Compound; Symmetry; Functional; Volume [Å³/atom]
GdNiPd3In; #160; PET-OMat-S (machine-learned potential); 17.6
Pd5Li2Sb; #139; DFT-PBEsol; 14.2